Computed values

| Formula | Symmetry | System | Theory | Remark | Result |
|---|---|---|---|---|---|
| dissociation of adsorbed CCCC into 2 adsorbed C2 on the Si-terminated TaSi2(10-12) surface | - | - | harmonic transition-state theory on optB88-vdW//rev-vdW-DF2 | the same calculation in rev-vdW-DF2 missed its lab check on barriers | log10 of the forward rate constant in s⁻¹ at 200 °C -0.9; log10 of the forward rate constant in s⁻¹ at 300 °C 1.7; log10 of the forward rate constant in s⁻¹ at 400 °C 3.5; 300 °C reverse rate constant per site at unit coverages, log10(k/s⁻¹) 8.6 |
| second intermediate in the aqueous oxidation of the In-As bond of In(OH)2(H2O)-AsH2 (a cluster model of InAs) by H2O2 with H3O⁺ | - | 3 further explicit waters, etchant at 1 mol/L, its parts already together, multistep oxidation; at this point: with the bond whole and no new group other than water on the metal after the oxidant has split | B3LYP-D4/C-PCM | - | In–As_LG distance (LG: leaving group) 2.664 Å |
| amorphous Al2O3 between TiN(001) electrodes with 5.2 more O per nm² | - | O atom (bonded to 1 H at 1.00 Å and 3 Al at 1.91 to 2.09 Å; bonded to the added H; 3.5 Å into the amorphous Al2O3 from the electrode's outer plane) at interstitial H (2.5 Å into the amorphous Al2O3 from the electrode's outer plane) in a stack | PBEsol ΔSCF on r2SCAN geometries | atoms' shifts narrowly missed their lab check; one small model of the interface; the stack has a lower, rebuilt form; the oxide's binding energies are probably too high | Fermi-level-referenced O 1s binding energy (calibrated with one measured line) 531.88 eV |
| electron-impact fragmentation of InCl2(AsH3) gas into the cation InCl(AsH3)⁺ and the atomic anion Cl⁻ | - | - | CCSD(T)//ωB97X-D3(BJ) | not checked against measurements | thermochemical threshold at 0 K 6.88 eV |
| free-standing (111) slab of polar orthorhombic (Pca21) Hf0.5Zr0.5O2 with 5 cation layers | - | c as the polar axis, Hf layers alternating with Zr layers, 45 Å² surface cell with 1 H2O added to each side and 1 H⁺ removed from the positive side and placed on the negative side | r2SCAN+rVV10 | not checked against measurements | average bond length of OH coordinated to 2 cations on the positively polarized surface 2.26 Å; average net Bader charge of 2-fold cation-coordinated OH at the positive polar surface -0.69 e |
| gas-phase reaction Zr(vinyl)(OMe)3 → ZrH(OMe)3 + C2H2 | - | - | ωB97M-V//PBE0-D3(BJ) | not checked against measurements | heat of reaction at 298 K (ΔH, negative if exothermic) 174.0 kJ/mol; ΔG (298 K, 1 bar) 135 kJ/mol; ΔG (500 K, 1 bar) 106 kJ/mol; ΔG (700 K, 1 bar) 76 kJ/mol |
| iridium(IV) oxide (IrO2) | P42/mnm, no. 136 | ruthenium substitutional on oxygen, Δμ_i ≤ 0 and vacancy E_f ≥ 0 as the only bounds on the rich limits, no limits from other compounds | PBEsol on r2SCAN geometries | not checked against measurements | defect formation energy of dissolved Ru, Ir-rich chemical potentials, bulk Ru reference 5.47 eV; defect formation energy of dissolved Ru, O-rich chemical potentials, bulk Ru reference 6.80 eV |
| CoCl2(10-14) slab | - | reaction Co* + Cl* + HNMe2(g) → Co(NMe2)* + HCl(g) at a top Co atom (originally bonded to 5 Cl), 1.49 nm² slab cell | rev-vdW-DF2//r2SCAN+rVV10 | not checked against measurements; its electronic state is in doubt | energy change on ligand uptake 0.52 eV |
| Lu-doped rocksalt GaN with 8.33% of the cation sites substituted | - | 0 GPa, Ga44Lu4N48 quasirandom supercell, single configuration | r2SCAN | the same calculation in r2SCAN+rVV10 missed its lab check | energy above the wurtzite phase 803.2 meV per formula unit |
| ZrW2 | Fd-3m, no. 227 | r²SCAN geometry | r2SCAN | - | average Fermi velocity 6.74 ×10⁵ m/s |
| tetragonal zirconium oxide | - | interstitial copper atom | G0W0@r2SCAN + r2SCAN relaxation energies | a lower state may be missing; less sure for a partly filled d or f shell; the host's gap may be too narrow; not converged with the cell's size; not checked against measurements | (+1/+2) defect level above the top of the valence band 2.30 eV |
| Ru(0001), with a quarter layer of O in hcp hollows (2×2) | - | Al atom (in C2H6Al; bonded to 2 C, and to O and 2 Ru of the surface) of reacted AlMe3 (split into C2H6Al (on O and Ru) and CH3 (on Ru)), coverage 0.99 per nm² | r2SCAN ΔSCF on r2SCAN+rVV10 geometries | its lab check passed, but had no case like this; its calibration, in a metal, may not carry over; other products may be lower | Al 2p3/2 XPS peak position on a Fermi-referenced binding-energy scale calibrated with one measured line 72.85 eV |
| the reaction WO2I2* → WOI2* + O* on W(110) | - | - | r2SCAN+rVV10//rev-vdW-DF2 | the same calculation in rev-vdW-DF2 missed its lab check | activation energy (E_a) relative to the adsorbed reactant state 0.63 eV; E_TS relative to the gas-phase reactant -5.41 eV |
| amorphous form of InGaZnO4 | - | Ga atom (bonded to 6 O; 3.72 Å from the defect) at an O vacancy (charge +2; the missing O was bonded to 2 In, 1 Ga and 1 Zn; nearest metals Ga at 2.2 Å, Zn at 2.4 Å, In at 2.4 Å, In at 3.0 Å and Zn at 3.4 Å) | r2SCAN | such values missed their lab check; a learned potential made the glass | C_Q(⁷¹Ga) 14.9 MHz; η_Q 0.41 |
| indium zinc oxide (amorphous, 2 In per 1 Zn) | - | O atom (bonded to 4 In; 3.52 Å from the defect) at interstitial H (charge -1; as H on metal; nearest metals In at 1.9 Å, In at 2.1 Å, In at 3.6 Å, In at 3.7 Å and In at 3.8 Å) | LAK on r2SCAN geometries | such values missed their lab check; a learned potential made the glass; usually not the lowest form at this charge | ¹⁷O quadrupole coupling constant (C_Q) 1.06 MHz |
| hydroxylated monoclinic HfO2(001) with a bridging OH coverage of 7.6 per nm² | - | etch step *Hf + *OH + HCl(g) + H2O(g) → *Hf-Cl + H2O(g) + H2O(g) (HCl turning OH into H2O, with H2O as the proton's relay), 1.06 nm² slab cell | r2SCAN+rVV10 | not checked against measurements | ΔE_rxn (separated reactants → separated products) 0.29 eV; ΔE (separated reactants → separated products, best site) 0.08 eV; reaction energy to the adsorbed products, referenced to the separated reactants, excluding desorption -1.83 eV |
| the reaction N(CH3)2* + NH3* → HN(CH3)2* + NH2* on N/Ti-terminated TiN(100) | - | - | RPBE//rev-vdW-DF2 | not checked against measurements | ΔE_rxn (species adsorbed separately) 0.12 eV |
| zinc-blende GeSi | F-43m | Er on Si's site | DD-RSH-CAM | not converged with the cell's size; a charge may not be stable; this method missed its lab check on levels | luminescence band width at room temperature for capture of an electron by the defect with charge 0 0.30 eV |
| gas-phase dissociation ZrMeCl → ZrCl + CH3 | - | - | B2GP-PLYP-D3(BJ)//ωB97X-D3(BJ) | not checked against measurements; a ground state's spin is unsure | BDE(0 K) 3.13 eV |
| PH3/a-SiO2 with 4.1 surface OH groups per nm² | - | adsorbed without dissociation, 0.69/nm² | r2SCAN+rVV10 | one small patch, and a learned potential made the glass; the surface is metastable, as it has a lower form | minimum non-bonding separation of adsorbate P from surface H 2.31 Å; largest Δr(P–H) upon adsorption -0.009 Å |
| Ca:ZrO2 in the antipolar Pbca phase, 3.12 cation% Ca, with compensating V_O on 1.56% of O sites | - | epitaxial constraint: polar phase (111), biaxial strain +3%, orientation of lowest energy for this phase, 1 SQS, Zr31CaO63 | r2SCAN | not checked against measurements | theoretical E_g (counting any defect levels) 4.09 eV |
| TaNCl3* dissociation into TaCl3* and N* on the N-terminated ε-TaN(10-11) surface | - | - | RPBE//rev-vdW-DF2 | the saddle is mainly another motion than the bond's breaking | activation energy (E_a) relative to the adsorbed reactant state 1.75 eV |
| hafnium(IV) silicate (HfSiO4) | I41/amd, no. 141 | interstitial hydrogen atom, charge -1, C2h symmetry, local vibrational mode: the highest of 2 | r2SCAN | rough, as the stretch pulls hard on its neighbours | harmonic frequency 2201 1/cm; harmonic vibrational frequency of the deuterated defect (H → D) 1579 1/cm |
| amorphous Ga-Zn oxide (Ga:Zn = 1:5) | - | Zn atom (bonded to 3 O and 1 H; to 3 O without the defect; 1.78 Å from the defect) at interstitial H (charge -1; as H on metal; nearest metals Zn at 1.6 Å, Zn at 1.8 Å, Zn at 1.9 Å, Zn at 3.3 Å and Zn at 3.4 Å) | LAK on r2SCAN geometries | such values missed their lab check; a learned potential made the glass; usually not the lowest form at this charge | ⁶⁷Zn quadrupole coupling constant (C_Q) -26.1 MHz |